Computed values

At the HSE06 on r²SCAN geometries level, a Zn atom (bonded to 5 O; to 4 O without the defect; 3.70 Å from the defect) at an O vacancy (charge 0; the missing O was bonded to 1 Ga and 3 Zn; nearest metals Ga at 1.6 Å, Zn at 1.6 Å, Zn at 1.9 Å, Zn at 2.5 Å and Zn at 3.3 Å) in a-InGaZnO (In:Ga:Zn = 1:3:6) (remark: such values missed their lab check; a learned potential made the glass) shows a quadrupole coupling C_Q of ⁶⁷Zn of -19.1 MHz. According to r²SCAN, a Zn atom (bonded to 5 O at 1.94 to 2.39 Å) in amorphous GaZnO_x (Ga/Zn = 1/1) (defect-free, quenched sample 1) (remark: such values missed their lab check; a learned potential made the glass) has a quadrupole coupling C_Q of ⁶⁷Zn of -9.8 MHz and a field-gradient asymmetry η of 0.41. According to HSE06 on r²SCAN geometries, a Zn atom (bonded to 5 O; 3.85 Å from the defect) at an O vacancy (charge 0; the missing O was bonded to 3 In and 1 Ga; nearest metals Ga at 1.4 Å, In at 1.9 Å, In at 2.2 Å, In at 2.6 Å and Ga at 3.4 Å) in a-InGaZnO4 (remark: such values missed their lab check; a learned potential made the glass) has a quadrupole coupling C_Q of ⁶⁷Zn of -7.0 MHz. At the HSE06 on r²SCAN geometries level, a Zn atom (bonded to 4 O; 2.45 Å from the defect) at an O vacancy holding two H (charge +2; as one H on metal and a hydroxyl; the missing O was bonded to 3 In and 1 Zn; nearest metals Zn at 2.1 Å, In at 2.1 Å, In at 2.2 Å, In at 2.7 Å and Zn at 2.8 Å) in amorphous InZnO_x (In/Zn = 1/3) (remark: such values missed their lab check; a learned potential made the glass) shows a quadrupole coupling C_Q of ⁶⁷Zn of 25.7 MHz.